Simulation summary

formula & functional & remark & Ru-F distance (reacting bond in the first reactant) [Å] & Ru-F Mayer bond order (reacting bond in the first reactant) & Hirshfeld charge on the Ru in the first reactant [e] \\
\hline
homogeneous gas reaction RuF5 + SiCl2 → Ru(SiCl2F)F4 (bond insertion) & ωB97X-D3(BJ) & - & 1.83 & 0.89 & 1.02 \\
gas-phase ligand exchange between RuH(O)F$_3$ and BH$_3$ to form RuH$_2$(O)F$_2$ and BH$_2$F & ωB97X-D3(BJ) & a species has a lower, rearranged form & 1.85 & 0.79 & 0.88 \\